First-principles data

SrPd2In (space group Pmma)
functional: rMS-RPBEl
N(E) within ~0.2 eV of EF: 0.406 states/eV per atom

monoclinic CoTi₂S₄ (space group C2/m), at 2 GPa
functional: HSE06
N(E) within ~0.2 eV of EF: 0.324 states/eV per atom

orthorhombic ordered Ta₀.₅Nb₀.₅Mo (space group Pmmm), -3% biaxial strain parallel to (010)
functional: SOGGA
N(E) within ~0.2 eV of EF: 0.623 states/eV per atom
Fermi-surface average of vF: 7.301 10⁵ m/s
strain energy: 34.70 meV/atom
mean in-plane stress (negative in compression): -11.60 GPa

monoclinic IrCo₂Cu₂Al₅ (space group C2/m)
functional: TM
N(E) within ~0.2 eV of EF: 0.480 states/eV per atom

monoclinic Os₂O₂BrCl₃ (space group C2)
functional: LDA
N(E) within ~0.2 eV of EF: 0.256 states/eV per atom

B2 IrAl, under uniaxial strain of +2% in the [110] direction
functional: HSE06
N(E) within ~0.2 eV of EF: 0.162 states/eV per atom
Fermi-surface average of vF: 6.277 10⁵ m/s

4H-Ag (space group P63/mmc)
functional: PBEsol+SOC
N(E) within ~0.2 eV of EF: 0.279 states/eV per atom
Fermi-surface average of vF: 13.48 10⁵ m/s

tetragonal Au₂CuSn (space group P4/mmm)
functional: LDA (VWN)
N(E) within ~0.2 eV of EF: 0.325 states/eV per atom
Fermi-surface average of vF: 9.890 10⁵ m/s

trigonal Au₅Sn₄Bi (space group P3m1)
functional: r2SCAN+SOC
N(E) within ~0.2 eV of EF: 0.334 states/eV per atom

monoclinic PtPd₂NiGe₄ (space group Pm)
functional: HSE06
N(E) within ~0.2 eV of EF: 0.220 states/eV per atom

monoclinic B₃AlN₃Sb (space group Pm)
functional: HSE06
N(E) within ~0.2 eV of EF: 0.106 states/eV per atom

hexagonal LaRhZn (space group P-62m)
functional: r2SCAN
N(E) within ~0.2 eV of EF: 0.479 states/eV per atom

tetragonal AgSe (space group I4/m), under uniaxial strain of +1.2% in the [001] direction
functional: LDA
N(E) within ~0.2 eV of EF: 0.348 states/eV per atom

SmCoGe (space group P4/nmm)
functional: PBEsol+SOC
N(E) within ~0.2 eV of EF: 3.386 states/eV per atom
largest single-site spin moment (m_max): 5.442 μ_B
max. abs. orbital moment on a single atom: 1.760 μ_B

hexagonal diiron silicide (space group P-62m)
functional: mBEEF
N(E) within ~0.2 eV of EF: 0.408 states/eV per atom
spin polarisation near the Fermi level: -62.11 %
largest single-site spin moment (m_max): 2.492 μ_B

tetragonal CaAgGa₆ (space group P4/mmm), at 5 GPa
functional: BEEF-vdW
N(E) within ~0.2 eV of EF: 0.281 states/eV per atom